Calculated properties

According to DD-RSH-CAM, Zr_Sc in Ag₂ScInO₄ (space group No. 164) has a trap level E_t − E_v (+/0) of 2.87 eV and a trap depth E_c − E_t (+/0) of 0.05 eV.
At the r2SCAN+rVV10 with HSE06 band edges level, V_W in W₃MoS₈ (space group No. 187) (site 1a at 0 0 0, in the growth that favours it most) shows a defect formation energy of the 0 charge state for E_F at the valence band edge of 4.09 eV, a defect formation energy of the -1 charge state for E_F at the valence band edge of 4.48 eV and a defect formation energy of the -2 charge state for E_F at the valence band edge of 5.16 eV.
At the r2SCAN with HSE06 band edges level, O_As in BaZnAsF (space group No. 129) (in the growth that favours it most) shows a defect formation energy of the +1 charge state for E_F at the valence band edge of 1.03 eV, a defect formation energy of the 0 charge state for E_F at the valence band edge of 2.02 eV and a defect formation energy of the -1 charge state for E_F at the valence band edge of 3.08 eV.
At the r2SCAN+rVV10 with HSE06 band edges level, Si_Sn in Cd₂SnSiAs₄ (space group No. 82) (in the growth that favours it most) shows a defect formation energy with E_F halfway between the VBM and CBM of 0.13 eV.
At the r2SCAN+rVV10 with HSE06 band edges level, Li_Zn in ZnBr₂ (space group No. 142) (remark: further charges may be stable) shows a ZPL energy for electron capture by the 0 charge state of 3.69 eV, a lattice reorganization energy λ (e⁻ capture, initial q = 0) of 1.15 eV, a mean energy of the phonons coupled to electron capture by a center of charge 0 of 21 meV, a Huang–Rhys factor (lower bound) for electron capture in the 0 charge state of 55.6, a classical electron capture barrier for charge state 0 of 1.41 eV and an emission maximum assuming radiative electron capture by a center of charge 0 of 2.55 eV.
At the DFT-r2SCAN level, SrCuAs(101̄1) (space group No. 194) (terminated by a half-occupied layer of Sr, with Cu beneath) shows a surface energy γ of 0.88 J m⁻².
At the r2SCAN with HSE06 band edges level, V_In in In₃PO₄ (space group No. 173) (in the growth that favours it most) shows a defect formation energy with E_F halfway between the VBM and CBM of 0.11 eV.
At the DFT-r2SCAN level, V_Si–Oᵢ in beta-Si₃N₄ (remark: v_Si–O_i(0) can rearrange into a lower defect; v_Si–O_i can rearrange into a lower defect; v_Si can rearrange into a lower defect) shows an E_bind (positive = bound) for (V_Si-Oᵢ)[0] formed from V_Si[0] + Oᵢ[0] of 2.47 eV.
According to r2SCAN with HSE06 band edges, V_O in Zn₂SnO₄ (space group No. 65) (site 4j at 0 0.28 0.5, in the growth that favours it most) (remark: further charges may be stable) has a defect formation energy of the +2 charge state for E_F at the valence band edge of -2.71 eV, a defect formation energy of the +1 charge state for E_F at the valence band edge of -0.73 eV and a defect formation energy of the 0 charge state for E_F at the valence band edge of 1.01 eV.
At the DFT-HSE06 level, a random mixed crystal of ZnIn₂Se₂Te₂ (space group No. 82) shows a calculated E_g (with SOC) of 1.47 eV and a calculated band-gap bowing of 0.72 eV.
At the DFT-r2SCAN level, the (100) surface of Fe3Al2Si4 (space group Cmcm) (ending in Fe3Al2Si4 over Fe3Al2Si4) shows an Al surface-atom displacement along the outward normal, referenced to the slab center of 0.02 Å.
According to DFT-HSE06, Hf_Sc in cubic ScN (remark: further charges may be stable) has a trap level E_t − E_v (+/0) of 0.92 eV and a trap depth E_c − E_t (+/0) of 0.00 eV.